Computed values

(110)-oriented Z-phase NbCrN surface, 4.2-Å-thick slab by PBEsol+DMFT -> maximum dynamically screened moment of a d shell in the paramagnetic state 0.260 μ_B, maximum instantaneous local moment of a d shell 2.030 μ_B, ratio of the quasiparticle effective mass to the band mass 1.251
Co₂Pd₃Mn₄ (space group C2/m, monoclinic) by PBEsol+DMFT -> maximum dynamically screened moment of a d shell in the paramagnetic state 3.610 μ_B, maximum instantaneous local moment of a d shell 3.754 μ_B